DFT results

Compound	System	Theory	d<sub>min</sub>(Zr_ads-Cu_surf) [Å]
Zr(OEt)4 adsorbed on bare Cu(111)	coverage 0.67 per nm², intact	vdW-DF2	3.15